First-principles data

Compound & Space group & System & Method & Theoretical energy band gap [eV] \\
\hline
monoclinic BaNCTeCl & P2$_{1}$/m & - & HSE06@PBE & 3.50 \\
Fe3Mn6GeSi2 & P-3m1 & -0.75% biaxial strain in the (0001) plane & PBEsol & 0.00 \\